Computed values

## YFeNi4 in Cmmm
r²SCAN results
real part ε1 of the complex permittivity for 633 nm light: -6.1
imaginary permittivity ε″ at 633 nm: 21